DFT results

Compound, Space group, Theory, Alloy formation enthalpy from the C2/m parent compounds CaZnAs and CaHgAs [meV/atom]
Ca4ZnHg3As4, P1, HSE, -10.31